First-principles data

1. Au4 Cs12 K3 [Im-3m]: r2SCAN energy of formation -0.1 eV/atom
2. La5 Sb1 Te4 [R-3m]: r²SCAN+rVV10 shear modulus 27 GPa, Young's modulus 71 GPa
3. beta-Y2Si2O7 [C2/m]: PBE0 energy of formation -3.4 eV/atom
4. In2 P4 Sr3 [Pnnm]: a photodiode's simulation (drift-diffusion, with HSE06's gap and AMSET on r²SCAN's bands) photodiode bandwidth 6.99 GHz, bandwidth-efficiency product 6.99 GHz, saturation current density 389.3 A/cm², quantum efficiency at 355 nm 100 %